First-principles data

* a-In–Ga–Zn–O with cation ratio In:Ga:Zn = 10:1:1, In atom (bonded to 6 O; 3.59 Å from the defect) at interstitial H (charge -1; as H on metal; nearest metals In at 1.9 Å, In at 2.2 Å, In at 2.5 Å, In at 3.4 Å and In at 3.6 Å): HSE06 on r2SCAN geometries (remark: such values missed their lab check, which had only other elements; a learned potential made the glass; usually not the lowest form at this charge; includes a lasting rearrangement of the glass; the sign means little, as η is near 1) ¹¹⁵In quadrupole coupling C_Q (eQV_zz/h) -60 MHz